DFT results

When the reaction O-Mo(NtBu)2(NMe2)* + NH3 → O-Mo(NtBu)2(NH2)* + HNMe2 (co-reactant's ligand exchange; following O-H* + Mo(NtBu)2(NMe2)2 → O-Mo(NtBu)2(NMe2)* + HNMe2; the grafted Mo is bonded to one O of the surface) on α-cristobalite SiO<sub>2</sub>(101) with 4.9 Q3 silanols (single Si-OH) per nm² (1.63 nm² simulation cell) is calculated with transition-state theory on RPBE//r2SCAN+rVV10 (remark: r2SCAN+rVV10 missed its lab check on barriers; a higher saddle may lie on the way; a lower path may exist), the log10 k<sub>ads</sub>→TS (k in s⁻¹) at 300 °C is -1.4 and the log10 k<sub>ads</sub>→TS (k in s⁻¹) at 400 °C is 0.6.
We ran transition-state theory on r2SCAN+rVV10 on the etch step (*Ge)2Ge(OH)2 + H2O(g) + H2O(g) → (*Ge)Ge(OH)3 + *GeH + H2O(g) (H2O breaking the Ge-Ge back bond, with a second H2O as the proton's relay; once the site has reacted with 1 H2O) on Si<sub>0.5</sub>Ge<sub>0.5</sub>(100) 2×1 with a single H bonded to each dimer atom (in-plane supercell area: 1.22 nm2) (remark: this method missed its lab check on barriers; a lower path may exist; one random arrangement of the alloy) and found that its log10 k<sub>ads</sub>→TS (s⁻¹) at 25 °C, adsorbed state as reactant is -22.1, its log10 k<sub>ads</sub>→TS (s⁻¹) at 250 °C, adsorbed state as reactant is -7.4 and its log10 k<sub>ads</sub>→TS (s⁻¹) at 600 °C, adsorbed state as reactant is 0.4.
We ran transition-state theory on ωB97M-V//r2SCAN+rVV10 on the etch step (*Si)3SiF + HF(g) + HF(g) → (*Si)2SiF2 + *SiH + HF(g) (HF breaking the Si-Si back bond, with a second HF as the proton's relay) on Si(111) with one H bonded to every outermost Si atom (in-plane supercell area: 1.15 nm2) (remark: r2SCAN+rVV10 missed its lab check on barriers) and found that its log10 k<sub>ads</sub>→TS (s⁻¹) at 25 °C, adsorbed state as reactant is -21.1, its log10 k<sub>ads</sub>→TS (s⁻¹) at 250 °C, adsorbed state as reactant is -6.7 and its log10 k<sub>ads</sub>→TS (s⁻¹) at 600 °C, adsorbed state as reactant is 1.0.